Calculated properties

crystal & symmetry & case & theory & remark & result \\
\hline
amorphous phase of In-Ga-Zn-O with 10:1:1 cation stoichiometry & - & O atom (bonded to 3 In; to 4 In without the defect; 2.48 Å from the defect) at interstitial H (charge -1; as H on metal; nearest metals In at 1.9 Å, In at 2.1 Å, Ga at 2.3 Å, Ga at 2.6 Å and In at 2.8 Å) & LAK on r²SCAN geometries & such values missed their lab check; a learned potential made the glass; usually not the lowest form at this charge & ¹⁷O NMR quadrupolar coupling parameter C_Q 4.32 MHz \\
bare β-Si3N4(10-10) & - & surface N atom (bonded to 2 Si, and to Al of the adsorbate; level with the adsorbate-free surface's top heavy atom; one of 2 alike) beside reacted AlCl3 (split into AlCl (on N) and 2 × Cl (on Si)), coverage 0.76 per nm² & PBEsol ΔSCF on r²SCAN+rVV10 geometries & its lab check passed, but had no case like this; other products may be lower & binding energy E$_b$ of the nitrogen 1s level with respect to the vacuum level of the surface without adsorbates (calibrated to one measured line) 402.80 eV; binding energy offset of the nitrogen 1s photoemission peak from the substrate's own peak -0.86 eV \\
CH$_3$O* on (CH$_3$)$_3$CN-precovered Mo(110), 2.9 (CH$_3$)$_3$CN nm⁻² & - & cell cross-section 1.75 nm^2 & rev-vdW-DF2 & this method missed its lab check on clean surfaces & energy of formation from CH$_4$(g), H$_2$O(g) and H$_2$(g) -0.21 eV \\
decomposition of surface-bound CH$_3$CH$_2$I to surface-bound CH$_3$CHI and hydrogen adatom on Pt(111) & - & - & optB88-vdW//rev-vdW-DF2 & not checked against measurements & Δ$_r$E for separately adsorbed species -0.16 eV \\
CH$_3$CH(CH$_3$)OH(ads) → CH$_3$CH(CH$_3$)O(ads) + H(ads) on Rh(111) with 1.3 nm⁻² of preadsorbed hexafluoroacetylacetonate & - & 1.57 nm² cell, hfac: hexafluoroacetylacetonate & harmonic transition-state theory on RPBE//rev-vdW-DF2 & the barrier may be too high, as the path starts above the reactants' lowest state; may be too fast, as any rise to the separated fragments isn't counted & log10 k$_{fwd}$ (s⁻¹) at 200 °C 3.2; log10 k$_{fwd}$ (s⁻¹) at 300 °C 5.0; log10 k$_{fwd}$ (s⁻¹) at 400 °C 6.3 \\
vacancy-compensated Sr-doped Pca2₁ Hf$_{0.25}$Zr$_{0.75}$O$_2$, Sr on 6.25% of cation sites and vacancies on 3.12% of O sites & - & σ = 0, Zr$_{23}$Hf$_7$Sr$_2$O$_{62}$ SQS (one configuration), lowest path found for P reversal of 32 f.u., no constraint on the path & GGA-PBEsol & not checked against measurements & switching barrier E$_b$ 25.0 meV per formula unit \\
B at a subsurface interstitial site of FM Ni(111) & - & 2.1 × 10¹⁴ B atoms/cm², most stable position in the 2.15–4.3 Å depth range & rev-vdW-DF2 & this method missed its lab check on pure metals & absorption energy of B relative to BH$_3$(g) − 3/2 H$_2$(g) (negative = exothermic) -0.82 eV; energy difference ΔE with respect to B at the surface adsorption site -0.24 eV \\
amorphous indium-zinc oxide (1:3 In:Zn) & - & Zn atom (neighbours O at 1.95, 1.95, 2.00 and 2.10 Å; nearest metal Zn at 2.86 Å; 2.65 Å from the defect) at an O vacancy (charge +2; the missing O was bonded to 2 In and 1 Zn; nearest metals In at 2.4 Å, In at 2.4 Å, Zn at 2.7 Å, Zn at 3.0 Å and Zn at 3.4 Å) & r2SCAN meta-GGA & such values missed their lab check; a learned potential made the glass & ⁶⁷Zn quadrupolar coupling constant C_Q 19.5 MHz; η$_Q$ 0.82 \\
InAlP2 & P-4m2 & vanadium (V, which isn't a vacancy) on Al's site & DD-RSH-CAM & less sure for a partly filled d or f shell; this method missed its lab check & (0/-1) thermodynamic transition level above the valence band edge 1.45 eV; (0/-1) thermodynamic transition level below the conduction band edge 0.92 eV \\
loss of N(CH$_3$)$_2$ from adsorbed Al(N(CH$_3$)$_2$)Br, giving AlBr* + N(CH$_3$)$_2$* on Al-terminated D023-ZrAl$_3$(110) & - & - & rev-vdW-DF2 & - & r(Al···N) of the scissile bond in the transition structure 3.10 Å; magnitude of the imaginary frequency at the transition state in the rigid-slab approximation 126 1/cm; net charge on the adsorbate at the saddle point (Bader partitioning) -0.98 e; ZPE correction to the forward barrier -0.05 eV \\
amorphous indium-gallium oxide (2:1 In:Ga) & - & O atom (bonded to 3 In and 1 Ga; 2.95 Å from the defect) at an O vacancy holding one H (charge -1; as H on metal; the missing O was bonded to 4 In; nearest metals In at 2.0 Å, In at 2.2 Å, In at 2.4 Å, In at 2.6 Å and Ga at 3.4 Å) & HSE06 on r²SCAN geometries & such values missed their lab check; a learned potential made the glass; it may ionize in a larger cell; metals trap two of the electrons, and in HSE06 such forms are almost never as stable as charge +1; includes a lasting rearrangement of the glass & ¹⁷O NMR quadrupolar coupling parameter C_Q 3.56 MHz \\
N DB with two Si back bonds near the Si$_3$N$_4$/Al$_{0.25}$Ga$_{0.75}$N interfaces on the polar faces & - & 4.8 Å into the amorphous Si3N4 from interface 2, the N face, (000-1), of Al0.25Ga0.75N against Si3N4, total charge 0, reaction: N-H + H′2 → N-H′ + HH′ & r²SCAN+rVV10 & one path at one site in one model; more than one step, with one saddle converged; HSE06 and r2SCAN have different tops; not checked against measurements & relative energy of the transition structure (zero: neutral passivated defect alone + gaseous H$_2$) 2.14 eV \\